Computed values

- Tl2AcNp3O12 [R-3m]: DFT-r2SCAN magnetization M 0.0 μB/atom
- MgV3(P2O7)2 [P21/c]: r2SCAN+U magnetization M 0.0 μB/atom
- Nb3Mn8Ga [R3m]: DFT-r2SCAN magnetization M 0.0 μB/atom
- Sc3SbP [Pmmn]: DFT-r2SCAN magnetization M 0.0 μB/atom
- RbBa2NpO5 [Immm]: DFT-r2SCAN magnetization M 0.0 μB/atom
- Ag3F5 [C2/m]: DFT-r2SCAN magnetization M 0.1 μB/atom
- Li2NiCo(PO4)2 [P2_1/m]: r2SCAN+U magnetization M 0.0 μB/atom
- RbU3O9 [Cmmm]: r2SCAN+U magnetization M 0.0 μB/atom
- Rb2NiSnF6 [Fm-3m]: r2SCAN+U magnetization M 0.0 μB/atom
- Sr2YbAmO6 [P2_1/c]: DFT-r2SCAN magnetization M 0.0 μB/atom
- Cs2Pu2F7 [Cmmm]: DFT-r2SCAN magnetization M 1.0 μB/atom
- NH4ReCl6 [C2/c]: r2SCAN+rVV10 magnetization M 0.2 μB/atom
- SrNiOS [P4/nmm]: DFT-r2SCAN magnetization M 0.0 μB/atom
- Na3ReCl7 [Cm]: r2SCAN+rVV10 magnetization M 0.0 μB/atom
- FePt12Zn3 [P4/mmm]: DFT-r2SCAN magnetization M 0.0 μB/atom
- CuIrTaO6 [Pc]: r2SCAN+U magnetization M 0.0 μB/atom
- V2MnSi [Ama2]: DFT-r2SCAN magnetization M 0.1 μB/atom
- Zn3MnSe4 [P-43m]: DFT-r2SCAN magnetization M 0.0 μB/atom
- CuInF5 [C2/c]: r2SCAN+U magnetization M 0.0 μB/atom
- K2Sc2NpSe6 [C2/m]: r2SCAN+rVV10 magnetization M 0.0 μB/atom
- CsNpSe2 [P6_3/mmc]: r2SCAN+rVV10 magnetization M 1.0 μB/atom
- Cs3MoS4 [Pnma]: r2SCAN+rVV10 magnetization M 0.0 μB/atom
- URhPO [P4/nmm]: DFT-r2SCAN magnetization M 0.6 μB/atom
- Sr6As2PTe [P2_1/c]: r2SCAN+rVV10 magnetization M 0.1 μB/atom
- Fe2SnI8 [C2/m]: r2SCAN+U+rVV10 magnetization M 0.0 μB/atom
- Sc3I7Cl [Cm]: r2SCAN+rVV10 magnetization M 0.1 μB/atom
- Fe3NiP8 [P2/m]: DFT-r2SCAN magnetization M 0.0 μB/atom
- Ta3Mn2Ru [P4/mmm]: DFT-r2SCAN magnetization M 0.0 μB/atom
- Ag3RuBr2F6 [C2/m]: DFT-r2SCAN magnetization M 0.0 μB/atom
- Mg2NbNi9 [P4/mmm]: DFT-r2SCAN magnetization M 0.2 μB/atom
- SrV(PO4)2 [P-1]: r2SCAN+U magnetization M 0.1 μB/atom
- Sc4CoSb [C2/c]: DFT-r2SCAN magnetization M 0.1 μB/atom